Calculated properties

Crystal	Symmetry	System	Theory	Remark	Result
ZrTi<sub>4</sub>Co intermetallic	P4/mmm, No. 123	-	HSEsol	-	D(E) averaged from about 0.2 eV below to about 0.2 eV above E<sub>F</sub> 0.694 states/eV per atom; spin polarization P close to the Fermi level -2.03 %; maximum local spin moment 1.559 μB
CaGa4O7	C2/c	Hg substituting for Ga (site 2 of 2), 1 in 8	M06-2X	-	calculated energy of the lowest unoccupied state relative to the highest occupied state 4.521 eV; total magnetization of the cell 1 μB; maximum local spin moment 0.655 μB
Ti<sub>2</sub>Ir<sub>3</sub>Rh<sub>3</sub> intermetallic	P-6m2, No. 187	V<sub>Ti</sub><sup>0</sup> defect (site 1 of 2), cell size N<sub>atoms</sub> = 24	r2SCAN+rVV10	-	D(E) averaged from about 0.4 eV below to about 0.4 eV above E<sub>F</sub> 0.749 states/eV per atom
lead zirconium niobium oxide Pb<sub>2</sub>ZrNbO<sub>6</sub>	R3m, No. 160	In<sub>Pb</sub> defect (site 1 of 2), 1 in every 8 substituted	r2SCAN meta-GGA	-	D(E) averaged from about 0.4 eV below to about 0.4 eV above E<sub>F</sub> 0.312 states/eV per atom
LaAuGaAl<sub>2</sub> intermetallic	Imm2, No. 44	(100) surface, 8.6 Å thick	WC	doubtful: it includes the strain energy of another functional's geometry	surface energy γ 1.35 J/m^2
ZrTa<sub>2</sub>Ir<sub>9</sub> intermetallic	P4/mmm, No. 123	V<sub>Ir</sub><sup>0</sup> defect (site 2 of 4), cell size N<sub>atoms</sub> = 24	HSE06 hybrid DFT	-	D(E) averaged from about 0.4 eV below to about 0.4 eV above E<sub>F</sub> 0.424 states/eV per atom
Au4InSnSb2	I4/mmm	-	r2SCAN meta-GGA	-	E<sub>f</sub> -0.09 eV atom⁻¹
NbCo<sub>2</sub>Cu intermetallic	Fm-3m, No. 225	(110) surface, 6.1 Å thick	r2SCAN meta-GGA	-	surface energy γ 2.60 J/m^2